DFT results

Formula & Space group & Functional & Result \\
\hline
Li$_{3}$Cu$_{2}$SbO$_{6}$ & Fddd, No. 70 & DFT (r2SCAN) & theoretical bandgap 1.1 eV \\
Ba$_{2}$AlGeF$_{2}$ & P6$_{3}$/mmc, No. 194 & r²SCAN+rVV10 & minimum principal-axis plasma energy ħω_p,min 0.50 eV; α$_{sol}$ (flat surface) 70 %; −Re(ε)/Im(ε) at a wavelength of 633 nm 0.00; reflectance R at λ = 633 nm 27 % \\